Simulation summary

Calculations on an O atom (bonded to 1 In, 1 Ga and 1 Zn; 3.94 Å from the defect) at interstitial H (charge -1; as a hydroxyl; nearest metals Zn at 2.3 Å, Zn at 2.4 Å, Ga at 2.5 Å, In at 2.7 Å and In at 3.0 Å) in amorphous phase of In-Ga-Zn-O with 1:2:1 cation stoichiometry with r²SCAN (remark: such values missed their lab check; a learned potential made the glass; metals trap two of the electrons, and in HSE06 such forms are almost never as stable as charge +1) yield a ¹⁷O quadrupolar coupling constant C_Q of 4.18 MHz and an EFG asymmetry parameter η of 0.54.